W(110) (Im-3m) with a rhombohedral LaAlO3(10-14) (distorted by relaxation) overlayer by r2SCAN+rVV10 (remark: this method missed its lab check) -> out-of-plane static dielectric constant of the film 25.5
Pd2Ga/Ge(111) metal-semiconductor junction by r²SCAN -> specific interface energy γi 0.68 J/m²